CuMnFeS4 (P4122) / r2SCAN / number of electrons in occupied 3d states per Cu atom 9.6 / barycentre of the filled part of the Cu 3d band referenced to the Fermi energy -2.51 eV / number of electrons in occupied 3d states per Mn atom 5.3 / barycentre of the filled part of the Mn 3d band referenced to the Fermi energy -3.71 eV / number of electrons in occupied 3d states per Fe atom 6.1 / barycentre of the filled part of the Fe 3d band referenced to the Fermi energy -4.49 eV
CsDyZnTe3 (Cmcm) / r²SCAN+rVV10 / number of electrons in occupied 5p states per Cs atom 6.0 / centre of gravity of the occupied Cs 5p states with respect to the top of the valence band -8.58 eV / number of electrons in occupied 5d states per Dy atom 1.9 / number of electrons in occupied 3d states per Zn atom 10 / centre of gravity of the occupied Zn 3d states with respect to the top of the valence band -6.97 eV / number of electrons in occupied 5s states per Te atom 1.8
MgPd2 (C2/m) / r2SCAN / number of electrons in occupied 4d states per Pd atom 9.6 / barycentre of the filled part of the Pd 4d band referenced to the Fermi energy -2.59 eV
Zr8Ni21 (P-1) / r2SCAN / number of electrons in occupied 4d states per Zr atom 3.2 / barycentre of the filled part of the Zr 4d band referenced to the Fermi energy -2.79 eV / number of electrons in occupied 3d states per Ni atom 8.8 / barycentre of the filled part of the Ni 3d band referenced to the Fermi energy -2.03 eV
CuMn2CrO6 (P1) / r²SCAN+U / number of electrons in occupied 2p states per O atom 5.0 / centre of gravity of the occupied O 2p states with respect to the top of the valence band -4.16 eV
LaAu5Ga3 (Cmcm) / r2SCAN / number of electrons in occupied 4s states per Ga atom 1.4 / barycentre of the filled part of the Ga 4s band referenced to the Fermi energy -6.74 eV / number of electrons in occupied 4p states per Ga atom 2.4 / barycentre of the filled part of the Ga 4p band referenced to the Fermi energy -3.75 eV
CoNi3As2 (Ibam) / r2SCAN / number of electrons in occupied 3d states per Co atom 8.0 / barycentre of the filled part of the Co 3d band referenced to the Fermi energy -2.22 eV / number of electrons in occupied 3d states per Ni atom 8.9 / barycentre of the filled part of the Ni 3d band referenced to the Fermi energy -2.19 eV / number of electrons in occupied 4s states per As atom 1.6 / barycentre of the filled part of the As 4s band referenced to the Fermi energy -12.78 eV
La2Pt3Zn (Fmmm) / r2SCAN / number of electrons in occupied 5d states per La atom 2.1 / barycentre of the filled part of the La 5d band referenced to the Fermi energy -3.00 eV / number of electrons in occupied 4f states per La atom 0.2 / barycentre of the filled part of the La 4f band referenced to the Fermi energy -2.37 eV / number of electrons in occupied 5d states per Pt atom 9.1 / barycentre of the filled part of the Pt 5d band referenced to the Fermi energy -3.20 eV
MgRhTeO6 (P-31c) / r2SCAN / number of electrons in occupied 2p states per O atom 5.0 / barycentre of the filled part of the O 2p band referenced to the Fermi energy -3.66 eV
TlIn5S7 (P21/m) / r2SCAN / number of electrons in occupied 6s states per Tl atom 1.9 / centre of gravity of the occupied Tl 6s states with respect to the top of the valence band -4.22 eV / number of electrons in occupied 6p states per Tl atom 0.9 / number of electrons in occupied 5s states per In atom 1.0 / centre of gravity of the occupied In 5s states with respect to the top of the valence band -5.91 eV / number of electrons in occupied 5p states per In atom 1.5
Zr2Ni6Ga (P-3m1) / r2SCAN / number of electrons in occupied 4d states per Zr atom 3.1 / barycentre of the filled part of the Zr 4d band referenced to the Fermi energy -2.72 eV / number of electrons in occupied 3d states per Ni atom 8.8 / barycentre of the filled part of the Ni 3d band referenced to the Fermi energy -2.12 eV / number of electrons in occupied 4s states per Ga atom 1.2 / barycentre of the filled part of the Ga 4s band referenced to the Fermi energy -7.73 eV
TaPd5Pt2 (Pbam) / r2SCAN / number of electrons in occupied 5d states per Ta atom 3.6 / barycentre of the filled part of the Ta 5d band referenced to the Fermi energy -3.66 eV / number of electrons in occupied 4d states per Pd atom 9.3 / barycentre of the filled part of the Pd 4d band referenced to the Fermi energy -2.93 eV / number of electrons in occupied 5d states per Pt atom 9.0 / barycentre of the filled part of the Pt 5d band referenced to the Fermi energy -3.37 eV
Ca2Pd3CuGe4 (P-4m2) / r2SCAN / number of electrons in occupied 4d states per Pd atom 9.3 / barycentre of the filled part of the Pd 4d band referenced to the Fermi energy -3.75 eV / number of electrons in occupied 3d states per Cu atom 9.7 / barycentre of the filled part of the Cu 3d band referenced to the Fermi energy -3.28 eV / number of electrons in occupied 4s states per Ge atom 1.5 / barycentre of the filled part of the Ge 4s band referenced to the Fermi energy -8.76 eV
TaVPd4 (Pmmm) / r2SCAN / number of electrons in occupied 5d states per Ta atom 3.8 / barycentre of the filled part of the Ta 5d band referenced to the Fermi energy -2.83 eV / number of electrons in occupied 3d states per V atom 3.7 / barycentre of the filled part of the V 3d band referenced to the Fermi energy -1.62 eV / number of electrons in occupied 4d states per Pd atom 9.2 / barycentre of the filled part of the Pd 4d band referenced to the Fermi energy -3.43 eV
TaZn2Ga (P4/mmm) / r2SCAN / number of electrons in occupied 5d states per Ta atom 4.8 / barycentre of the filled part of the Ta 5d band referenced to the Fermi energy -2.66 eV / number of electrons in occupied 3d states per Zn atom 9.9 / barycentre of the filled part of the Zn 3d band referenced to the Fermi energy -7.93 eV / number of electrons in occupied 4s states per Ga atom 1.3 / barycentre of the filled part of the Ga 4s band referenced to the Fermi energy -7.67 eV
Sr2ZnO2IBr (I4mm) / r²SCAN+rVV10 / number of electrons in occupied 4p states per Br atom 5.7 / centre of gravity of the occupied Br 4p states with respect to the top of the valence band -3.59 eV
C7H10F6O4 (C2/c) / r²SCAN+rVV10 / number of electrons in occupied 2p states per C atom 2.3 / centre of gravity of the occupied C 2p states with respect to the top of the valence band -5.11 eV / number of electrons in occupied 1s states per H atom 0.7 / centre of gravity of the occupied H 1s states with respect to the top of the valence band -4.98 eV / number of electrons in occupied 2p states per O atom 4.6 / centre of gravity of the occupied O 2p states with respect to the top of the valence band -3.16 eV
SrLaIn4 (Imm2) / r2SCAN / number of electrons in occupied 5d states per La atom 2.2 / barycentre of the filled part of the La 5d band referenced to the Fermi energy -1.81 eV / number of electrons in occupied 4f states per La atom 0.1 / barycentre of the filled part of the La 4f band referenced to the Fermi energy -1.26 eV / number of electrons in occupied 5s states per In atom 1.1 / barycentre of the filled part of the In 5s band referenced to the Fermi energy -5.79 eV
Ca5Ag2Sb (I4/mcm) / r2SCAN / number of electrons in occupied 4d states per Ag atom 9.9 / barycentre of the filled part of the Ag 4d band referenced to the Fermi energy -5.22 eV / number of electrons in occupied 5s states per Sb atom 1.8 / barycentre of the filled part of the Sb 5s band referenced to the Fermi energy -9.58 eV / number of electrons in occupied 5p states per Sb atom 4.9 / barycentre of the filled part of the Sb 5p band referenced to the Fermi energy -2.77 eV
BaNd2O4 (Pnma) / r2SCAN / number of electrons in occupied 5p states per Ba atom 5.9 / centre of gravity of the occupied Ba 5p states with respect to the top of the valence band -10.81 eV / number of electrons in occupied 5d states per Nd atom 1.3 / centre of gravity of the occupied Nd 5d states with respect to the top of the valence band -1.74 eV / number of electrons in occupied 2p states per O atom 5.0 / centre of gravity of the occupied O 2p states with respect to the top of the valence band -1.16 eV
Y3AuS (Pnma) / r²SCAN+rVV10 / number of electrons in occupied 4d states per Y atom 2.1 / barycentre of the filled part of the Y 4d band referenced to the Fermi energy -2.22 eV / number of electrons in occupied 5d states per Au atom 9.5 / barycentre of the filled part of the Au 5d band referenced to the Fermi energy -5.04 eV / number of electrons in occupied 3p states per S atom 4.6 / barycentre of the filled part of the S 3p band referenced to the Fermi energy -5.13 eV
La3BiO4Cl4 (Amm2) / r2SCAN / number of electrons in occupied 5d states per La atom 1.2 / centre of gravity of the occupied La 5d states with respect to the top of the valence band -2.14 eV / number of electrons in occupied 4f states per La atom 0.2 / centre of gravity of the occupied La 4f states with respect to the top of the valence band -1.24 eV / number of electrons in occupied 6s states per Bi atom 1.8 / centre of gravity of the occupied Bi 6s states with respect to the top of the valence band -7.71 eV
TiIrPdAl (I-4m2) / r2SCAN / number of electrons in occupied 3d states per Ti atom 2.8 / barycentre of the filled part of the Ti 3d band referenced to the Fermi energy -2.80 eV / number of electrons in occupied 5d states per Ir atom 8.1 / barycentre of the filled part of the Ir 5d band referenced to the Fermi energy -3.47 eV / number of electrons in occupied 4d states per Pd atom 9.2 / barycentre of the filled part of the Pd 4d band referenced to the Fermi energy -4.33 eV
BiCdO2Cl (P21/m) / r²SCAN+rVV10 / number of electrons in occupied 6s states per Bi atom 1.7 / centre of gravity of the occupied Bi 6s states with respect to the top of the valence band -7.90 eV / number of electrons in occupied 6p states per Bi atom 1.5 / centre of gravity of the occupied Bi 6p states with respect to the top of the valence band -2.91 eV / number of electrons in occupied 4d states per Cd atom 9.9 / centre of gravity of the occupied Cd 4d states with respect to the top of the valence band -6.45 eV
manaksite (KNaMnSi4O10) / r²SCAN+U / number of electrons in occupied 3p states per K atom 6.0 / centre of gravity of the occupied K 3p states with respect to the top of the valence band -13.19 eV / number of electrons in occupied 3d states per Mn atom 5.2 / centre of gravity of the occupied Mn 3d states with respect to the top of the valence band -2.22 eV / number of electrons in occupied 3p states per Si atom 0.9 / centre of gravity of the occupied Si 3p states with respect to the top of the valence band -6.40 eV
YPd7As2 (I4/mmm) / r2SCAN / number of electrons in occupied 4d states per Y atom 1.9 / barycentre of the filled part of the Y 4d band referenced to the Fermi energy -3.08 eV / number of electrons in occupied 4d states per Pd atom 9.2 / barycentre of the filled part of the Pd 4d band referenced to the Fermi energy -3.27 eV / number of electrons in occupied 4s states per As atom 1.6 / barycentre of the filled part of the As 4s band referenced to the Fermi energy -12.26 eV
BaMg3(CO3)4 (R32) / r2SCAN / number of electrons in occupied 5p states per Ba atom 5.9 / centre of gravity of the occupied Ba 5p states with respect to the top of the valence band -10.47 eV / number of electrons in occupied 2p states per C atom 1.4 / centre of gravity of the occupied C 2p states with respect to the top of the valence band -6.21 eV / number of electrons in occupied 2p states per O atom 4.9 / centre of gravity of the occupied O 2p states with respect to the top of the valence band -3.41 eV
Sc4CSeS2 (P2/m) / r2SCAN / number of electrons in occupied 3d states per Sc atom 1.8 / barycentre of the filled part of the Sc 3d band referenced to the Fermi energy -3.44 eV / number of electrons in occupied 2p states per C atom 3.5 / barycentre of the filled part of the C 2p band referenced to the Fermi energy -2.61 eV / number of electrons in occupied 4p states per Se atom 4.7 / barycentre of the filled part of the Se 4p band referenced to the Fermi energy -5.01 eV
HgCdS2 (P3m1) / r²SCAN+rVV10 / number of electrons in occupied 5d states per Hg atom 10 / centre of gravity of the occupied Hg 5d states with respect to the top of the valence band -6.28 eV / number of electrons in occupied 4d states per Cd atom 10 / centre of gravity of the occupied Cd 4d states with respect to the top of the valence band -7.91 eV / number of electrons in occupied 3p states per S atom 5.1 / centre of gravity of the occupied S 3p states with respect to the top of the valence band -2.42 eV
HfNbRh6 (P-6m2) / r2SCAN / number of electrons in occupied 5d states per Hf atom 2.9 / barycentre of the filled part of the Hf 5d band referenced to the Fermi energy -2.95 eV / number of electrons in occupied 4d states per Nb atom 4.0 / barycentre of the filled part of the Nb 4d band referenced to the Fermi energy -2.93 eV / number of electrons in occupied 4d states per Rh atom 8.2 / barycentre of the filled part of the Rh 4d band referenced to the Fermi energy -2.88 eV
CaPd2Pt3 (P6/mmm) / r2SCAN / number of electrons in occupied 4d states per Pd atom 9.4 / barycentre of the filled part of the Pd 4d band referenced to the Fermi energy -2.78 eV / number of electrons in occupied 5d states per Pt atom 9.0 / barycentre of the filled part of the Pt 5d band referenced to the Fermi energy -3.18 eV
CoCr2Ti3(PO4)6 (P1) / r²SCAN+U / number of electrons in occupied 3p states per P atom 1.0 / centre of gravity of the occupied P 3p states with respect to the top of the valence band -7.67 eV / number of electrons in occupied 2p states per O atom 5.0 / centre of gravity of the occupied O 2p states with respect to the top of the valence band -5.46 eV